Crystal & Space group & Theory & Result \\
\hline
Ag3 Cu1 & Pm-3m, #221 & rev-vdW-DF2 & enthalpy of formation 0.07 eV atom⁻¹ \\
Mg2 Se1 Te3 Zn2 & Cm, #8 & DFT (PBEsol) & frequency of the lowest Γ-point optical mode (negative values denote imaginary frequencies) 37.96 cm-1 \\